{"compound": "ScHfAl6", "space_group": "P4/mmm", "method": "r2SCAN", "plasma energy [eV]": 5.66, "√⟨v_F²⟩ [×10⁵ m/s]": 8.52, "ρ·λ [×10⁻¹⁶ Ω m²]": 14.9, "plasma frequency along the direction where it is lowest [eV]": 5.60, "maximum plasma frequency [eV]": 5.77, "figure of merit ρλ along the optimal transport axis [×10⁻¹⁶ Ω m²]": 14.9}